Crystal; Symmetry; System; Functional; Surface energy [J/m²]
Pd4Co2Si3 (palladium cobalt silicide); Amm2, no. 38; (010) slab, film 5.2 angstroms in thickness; PBEsol; 2.22
KFe2As2; I4/mmm; (101) surface, 3.6 Å film; PBEsol; 1.01
RuFe intermetallic; Pm-3m, no. 221; (110) slab, film 4.2 angstroms in thickness; PBE; 2.24
YRu2Si2 (yttrium ruthenium silicide); I4/mmm, no. 139; (100) slab, film 4.1 angstroms in thickness; PBEsol; 2.44